Calculations on I at the Te position (site 1 of 3) in Ba2AlTe4 [P2_1/m, monoclinic] (on 1 of 16 sublattice sites) with r2SCAN+SOC (remark: doubtful: it includes the strain energy of another functional's geometry) yield a ΔE_sub of -0.4 eV.
With DFT-HSE06, we obtain for Ta at the Pd position in L12 PdCu3 [Pm-3m, cubic] (on 1 of 8 sublattice sites) (remark: doubtful: it includes the strain energy of another functional's geometry) a ΔE_sub of 2.1 eV.
Calculations on Zn substituting for B (site 2 of 2) in SrB4O7 [Pmn21] (1 in 16) with DFT-HSE06 yield a ΔE_sub of 6.3 eV.
With PET-OMat-S (machine-learned potential), we obtain for W substituting for Ti (14-fold site) in Ti3MnRh2 [P4/mmm] (1 in 12) (remark: doubtful: it relaxed to a cell whose proportions differ from the given one's by over 8%) a ΔE_sub of 1.5 eV.
With MACE-MPA-0+D3(BJ) (machine-learned potential), we obtain for Nb at the Ge position in Ag2GeTe3 [Cc, monoclinic] (on 1 of 6 sublattice sites) a ΔE_sub of 0.0 eV.
Calculations on As at the Co position in B2 CoGa (on 1 of 16 sublattice sites) with MS-PBEl (remark: doubtful: it includes the strain energy of another functional's geometry) yield a ΔE_sub of 2.2 eV.
With DFT-HSE06, we obtain for Se at the As position (site 2 of 2) in Nb4AsP3 [Pm, monoclinic] (on 1 of 4 sublattice sites) (remark: doubtful: it includes the strain energy of another functional's geometry) a ΔE_sub of -0.1 eV.
Calculations on Cl at the Te position (site 2 of 2) in La8Ge3AsTe4 [R-3m, rhombohedral] (on 1 of 8 sublattice sites) with DFT-HSE06 (remark: doubtful: it includes the strain energy of another functional's geometry) yield a ΔE_sub of 0.0 eV.
With SevenNet-0 (machine-learned potential), we obtain for Ir at the Al position (11-fold site) in Cu2Al3 [P-3m1, trigonal] (on 1 of 18 sublattice sites) a ΔE_sub of -1.5 eV.
Calculations on Au at the Al position (next to 6 Al and 8 Ru) in Ru2Al3 [I4/mmm, tetragonal] (on 1 of 15 sublattice sites) with WC (remark: doubtful: it includes the strain energy of another functional's geometry) yield a ΔE_sub of 2.2 eV.
Calculations on Au at the Cu position in NiCu2Al3 [P4/mmm, tetragonal] (on 1 of 8 sublattice sites) with MS-B86bl (remark: doubtful: it includes the strain energy of another functional's geometry) yield a ΔE_sub of -0.3 eV.
With DFT-r2SCAN, we obtain for Zr at the Dy position in DyRh2Si2 [I4/mmm, tetragonal] (on 1 of 5 sublattice sites) (remark: doubtful: it includes the strain energy of another functional's geometry) a ΔE_sub of 0.7 eV.
Calculations on Pd at the Ni position in PtNiCu2 [I4/mmm, tetragonal] (on 1 of 8 sublattice sites) with DFT-HSE06 (remark: doubtful) yield a ΔE_sub of -4.4 eV.
With PET-OMat-S (machine-learned potential), we obtain for Sn at the Al position in ScW2Al4 [I4/mmm, tetragonal] (on 1 of 16 sublattice sites) a ΔE_sub of 1.0 eV.
Calculations on F at the N position in delta′-niobium nitride (on 1 of 18 sublattice sites) with PET-MAD-S 1.6 (machine-learned potential) yield a ΔE_sub of 1.1 eV.
Calculations on Zn at the Si position (6-fold site) in Nb10Si7 [P-31m, trigonal] (on 1 of 14 sublattice sites) with r2SCAN+SOC yield a ΔE_sub of 1.4 eV.
Calculations on Ni substituting for Pd in Ba4Pd3 [I-43d] (1 in 12) with DFT-HSE06 (remark: doubtful: it includes the strain energy of another functional's geometry) yield a ΔE_sub of 1.8 eV.
Calculations on Se at the P position (site 2 of 2) in MgP2 [Pna2_1, orthorhombic] (on 1 of 16 sublattice sites) with PET-MAD-S 1.6 (machine-learned potential) yield a ΔE_sub of 0.5 eV.
Calculations on Bi at the Y position (next to 5 P and 1 Se) in Y4P3Se [I4/mmm, tetragonal] (on 1 of 16 sublattice sites) with DFT-HSE06 yield a ΔE_sub of 4.7 eV.
With DFT-PBEsol, we obtain for P substituting for N in TiMoCN [P63mc] (1 in 8) a ΔE_sub of 2.3 eV.
With DFT-PBEsol, we obtain for Ce at the Sc position in 2H-ScCuO2 (on 1 of 8 sublattice sites) a ΔE_sub of 1.8 eV.
Calculations on Hf substituting for Ti (site 2 of 3) in Ti5Ru6Zn [C2/m] (1 in 10) with optB86b-vdW (remark: doubtful: it includes the strain energy of another functional's geometry) yield a ΔE_sub of 0.0 eV.
Calculations on Cl at the C position (site 1 of 2) in Zr4NiC3 [P6_3/mmc, hexagonal] (on 1 of 18 sublattice sites) with DFT-HSE06 yield a ΔE_sub of 0.4 eV.
Calculations on Cd at the Se position (site 1 of 2) in β-selenium dioxide (on 1 of 16 sublattice sites) with PET-OMat-S+D3(BJ) (machine-learned potential) yield a ΔE_sub of 0.3 eV.
Calculations on Pt at the Ni position in Sc3NiAu2 [P4/mmm, tetragonal] (on 1 of 4 sublattice sites) with DFT-r2SCAN yield a ΔE_sub of -1.8 eV.
With MACE-MPA-0 (machine-learned potential), we obtain for Hg substituting for Al (site 3 of 3) in FeCo6Al5 [C2/m] (1 in 15) a ΔE_sub of 3.1 eV.
Calculations on S at the Se position (site 2 of 4) in 6R-tantalum diselenide (on 1 of 16 sublattice sites) with r2SCAN+D3(BJ) yield a ΔE_sub of -0.6 eV.
With r2SCAN+rVV10, we obtain for F at the C position in Nb3Al2C [P4_132, cubic] (on 1 of 4 sublattice sites) (remark: doubtful: it includes the strain energy of another functional's geometry) a ΔE_sub of -0.8 eV.
Calculations on Ni at the Rh position in RhPt2 [I4/mmm, tetragonal] (on 1 of 9 sublattice sites) with DFT-PBEsol yield a ΔE_sub of -0.1 eV.
Calculations on Sn at the Ge position in CoNiGe4 [Fmmm, orthorhombic] (on 1 of 16 sublattice sites) with PET-OMAD-S (machine-learned potential) yield a ΔE_sub of 0.4 eV.
With r2SCAN+SOC, we obtain for Ge at the Si position (site 1 of 3) in NbTi5Si6 [Immm, orthorhombic] (on 1 of 12 sublattice sites) (remark: doubtful: it includes the strain energy of another functional's geometry) a ΔE_sub of 0.2 eV.
Calculations on Si at the Cu position (next to 4 Al and 4 Cu) in β1-Cu3Al (on 1 of 24 sublattice sites) with DFT-HSE06 yield a ΔE_sub of 0.7 eV.